formula & symmetry & method & atomic volume [Å³ per atom] \\
\hline
Fe6InSb & P4/mmm & r2SCAN meta-GGA & 14 \\